Formula & Space group & Case & Method & Result & expt. \\
\hline
Ba2FeUO6 & Fm-3m & at 300 K & r²SCAN+U & lattice thermal conductivity 5.1 W/(m K); isotopically pure lattice thermal conductivity 5.1 W/(m K); lattice thermal conductivity in 100 nm grains 4.1 W/(m K); lattice thermal diffusivity 2.1 mm²/s; isochoric heat capacity 2.40 MJ/(m³ K); heat capacity weighted anharmonic linewidth percent of frequency 2.6 & - \\
rhombohedral FeMg₂AsO₆ & #146 & temp. 600 K & r²SCAN+U & lattice thermal conductivity (a) 5.8 W/(m K); lattice thermal conductivity (b) 5.8 W/(m K); lattice thermal conductivity (c) 5.4 W/(m K) & - \\
orthorhombic AuCuS & #63 & temp. 300 K & r2SCAN meta-GGA & lattice thermal conductivity (a) 4.2 W/(m K); lattice thermal conductivity (b) 1.6 W/(m K); lattice thermal conductivity (c) 3.1 W/(m K) & - \\
tetragonal AuFeO₄ & #109 & temp. 600 K & r²SCAN+U & lattice thermal conductivity (a) 6.3 W/(m K); lattice thermal conductivity (b) 6.3 W/(m K); lattice thermal conductivity (c) 7.2 W/(m K) & - \\
rhombohedral NiMgO₃ & #148 & temp. 300 K & r²SCAN+U & lattice thermal conductivity 25 W/(m K); isotopically pure lattice thermal conductivity 26 W/(m K); lattice thermal conductivity in 100 nm grains 14 W/(m K); lattice thermal diffusivity 8.2 mm²/s; isochoric heat capacity 3.08 MJ/(m³ K); heat capacity weighted anharmonic linewidth percent of frequency 0.71 & - \\
monoclinic Ge₃AsP₂ & #12 & temp. 600 K & r²SCAN+rVV10 & lattice thermal conductivity (a) 3.3 W/(m K); lattice thermal conductivity (b) 18 W/(m K); lattice thermal conductivity (c) 4.6 W/(m K) & - \\
monoclinic La₂SiO₅ & #15 & temp. 600 K & r2SCAN meta-GGA & lattice thermal conductivity 1.2 W/(m K); isotopically pure lattice thermal conductivity 1.2 W/(m K); lattice thermal conductivity in 100 nm grains 1.1 W/(m K); lattice thermal diffusivity 0.49 mm²/s; isochoric heat capacity 2.45 MJ/(m³ K); heat capacity weighted anharmonic linewidth percent of frequency 5.8 & - \\
ScGaO3 & P63cm & at 600 K & r2SCAN meta-GGA & lattice thermal conductivity 6.4 W/(m K); isotopically pure lattice thermal conductivity 6.5 W/(m K); lattice thermal conductivity in 100 nm grains 4.8 W/(m K); lattice thermal diffusivity 1.8 mm²/s; isochoric heat capacity 3.52 MJ/(m³ K); heat capacity weighted anharmonic linewidth percent of frequency 4.0 & - \\
monoclinic VCa₄F₁₀ & #12 & temp. 300 K & r²SCAN+U & lattice thermal conductivity (a) 3.6 W/(m K); lattice thermal conductivity (b) 3.9 W/(m K); lattice thermal conductivity (c) 4.5 W/(m K) & - \\
orthorhombic Er₂BaSe₄ & #62 & temp. 600 K & r²SCAN+rVV10 & lattice thermal conductivity (a) 0.97 W/(m K); lattice thermal conductivity (b) 1.9 W/(m K); lattice thermal conductivity (c) 1.1 W/(m K) & - \\
orthorhombic ZnLa₂S₄ & #62 & temp. 600 K & r²SCAN+rVV10 & lattice thermal conductivity (a) 0.86 W/(m K); lattice thermal conductivity (b) 1.4 W/(m K); lattice thermal conductivity (c) 1.1 W/(m K) & - \\
monoclinic Zr₃Ca₂O₈ & #12 & temp. 300 K & r2SCAN meta-GGA & lattice thermal conductivity (a) 5.0 W/(m K); lattice thermal conductivity (b) 6.8 W/(m K); lattice thermal conductivity (c) 7.4 W/(m K) & - \\
orthorhombic CrLa₂SbO₇ & #74 & temp. 600 K & r²SCAN+U & lattice thermal conductivity 2.2 W/(m K); isotopically pure lattice thermal conductivity 2.2 W/(m K); lattice thermal conductivity in 100 nm grains 1.9 W/(m K); lattice thermal diffusivity 0.77 mm²/s; isochoric heat capacity 2.91 MJ/(m³ K); heat capacity weighted anharmonic linewidth percent of frequency 5.4 & - \\
triclinic AlGa₇O₁₂ & #2 & temp. 600 K & r2SCAN meta-GGA & lattice thermal conductivity (a) 6.0 W/(m K); lattice thermal conductivity (b) 6.2 W/(m K); lattice thermal conductivity (c) 7.0 W/(m K) & - \\
manganotantalite (Ta₂MnO₆) & - & temp. 300 K & r²SCAN+U & lattice thermal conductivity 5.5 W/(m K); isotopically pure lattice thermal conductivity 5.5 W/(m K); lattice thermal conductivity in 100 nm grains 3.8 W/(m K); lattice thermal diffusivity 2.1 mm²/s; isochoric heat capacity 2.65 MJ/(m³ K); heat capacity weighted anharmonic linewidth percent of frequency 1.6 & - \\
trigonal Pt₂TlS₃ & #164 & temp. 600 K & r2SCAN meta-GGA & lattice thermal conductivity (a) 1.5 W/(m K); lattice thermal conductivity (b) 1.5 W/(m K); lattice thermal conductivity (c) 0.18 W/(m K) & - \\
Ca2MnO4 & I41/acd & at 300 K & r²SCAN+U & lattice thermal conductivity 3.7 W/(m K); isotopically pure lattice thermal conductivity 3.7 W/(m K); lattice thermal conductivity in 100 nm grains 3.2 W/(m K); lattice thermal diffusivity 1.3 mm²/s; isochoric heat capacity 2.81 MJ/(m³ K); heat capacity weighted anharmonic linewidth percent of frequency 3.7 & - \\
orthorhombic InScBa₂S₅ & #36 & temp. 300 K & r²SCAN+rVV10 & lattice thermal conductivity (a) 3.3 W/(m K); lattice thermal conductivity (b) 1.3 W/(m K); lattice thermal conductivity (c) 1.9 W/(m K) & - \\
ferroelectric NbLiO₃ & #161 & temp. 300 K & r2SCAN meta-GGA & lattice thermal conductivity (a) 4.1 W/(m K); lattice thermal conductivity (b) 4.1 W/(m K); lattice thermal conductivity (c) 5.5 W/(m K) & thermal conductivity 4.5 W/(m K) (single crystal, in the basal plane, 300 K), thermal conductivity 4.4 W/(m K) (single crystal, along c, 300 K) \\
cubic Cr₄AlCuSe₈ & #216 & temp. 300 K & r2SCAN meta-GGA & lattice thermal conductivity 9.7 W/(m K); isotopically pure lattice thermal conductivity 9.9 W/(m K); lattice thermal conductivity in 100 nm grains 4.3 W/(m K); lattice thermal diffusivity 5.2 mm²/s; isochoric heat capacity 1.86 MJ/(m³ K); heat capacity weighted anharmonic linewidth percent of frequency 0.80 & - \\
tetragonal Ni₄ZrHf₂Sb₄ & #121 & temp. 300 K & r2SCAN meta-GGA & lattice thermal conductivity 8.4 W/(m K); isotopically pure lattice thermal conductivity 8.5 W/(m K); lattice thermal conductivity in 100 nm grains 4.5 W/(m K); lattice thermal diffusivity 4.3 mm²/s; isochoric heat capacity 1.96 MJ/(m³ K); heat capacity weighted anharmonic linewidth percent of frequency 0.74 & - \\
NiCrO4·H2O & C2/c & at 300 K & r²SCAN+U & lattice thermal conductivity 3.6 W/(m K); isotopically pure lattice thermal conductivity 3.6 W/(m K); lattice thermal conductivity in 100 nm grains 3.0 W/(m K); lattice thermal diffusivity 1.5 mm²/s; isochoric heat capacity 2.42 MJ/(m³ K); heat capacity weighted anharmonic linewidth percent of frequency 2.8 & - \\
orthorhombic Sn₂CaBa₃ & #72 & temp. 300 K & r2SCAN meta-GGA & lattice thermal conductivity (a) 0.81 W/(m K); lattice thermal conductivity (b) 0.93 W/(m K); lattice thermal conductivity (c) 1.1 W/(m K) & - \\
double perovskite NbInCa₂O₆ & - & temp. 300 K & r2SCAN meta-GGA & lattice thermal conductivity 4.6 W/(m K); isotopically pure lattice thermal conductivity 4.6 W/(m K); lattice thermal conductivity in 100 nm grains 3.3 W/(m K); lattice thermal diffusivity 1.7 mm²/s; isochoric heat capacity 2.64 MJ/(m³ K); heat capacity weighted anharmonic linewidth percent of frequency 2.6 & - \\